Simulation summary

With MACE-MPA-0 (machine-learned potential), we obtain for AlZn<sub>2</sub>Cd<sub>4</sub> in I4/mmm (remark: doubtful: it relaxed to a cell whose proportions differ from the given one's by over 8%) an elastic constant C44 of 5.83 GPa, a Poisson's ratio (Hill average) of 0.438, a longitudinal speed of sound in a polycrystal of 2.723 km/s, a transverse speed of sound in a polycrystal of 0.904 km/s and an elastic Debye temperature of 110.2 K. With PET-MAD-S 1.6 (machine-learned potential), we obtain for BiCaBaBr in R-3m an elastic constant C44 of 18.98 GPa, a Poisson's ratio (Hill average) of 0.284, a longitudinal speed of sound in a polycrystal of 3.045 km/s, a transverse speed of sound in a polycrystal of 1.672 km/s and an elastic Debye temperature of 162.5 K. Calculations on MgGeSe2 in P-3m1 with PET-OMAD-S (machine-learned potential) yield an elastic constant C44 of 39.84 GPa, a Poisson's ratio (Hill average) of 0.271, a longitudinal speed of sound in a polycrystal of 4.521 km/s, a transverse speed of sound in a polycrystal of 2.533 km/s and an elastic Debye temperature of 302.1 K. With PET-OMAD-S (machine-learned potential), we obtain for ordered AlAs<sub>0.5</sub>Sb<sub>0.5</sub> in P-4m2 an elastic constant C44 of 42.36 GPa, a Poisson's ratio (Hill average) of 0.263, a Vickers hardness (empirical estimate) of 4.910 GPa, a longitudinal speed of sound in a polycrystal of 5.014 km/s, a transverse speed of sound in a polycrystal of 2.845 km/s and an elastic Debye temperature of 318.3 K.